1. In34GaBi33O in P1: r²SCAN bulk modulus 28 GPa
2. Sr2ZrTaO6 in P21/c: r²SCAN bulk modulus 169 GPa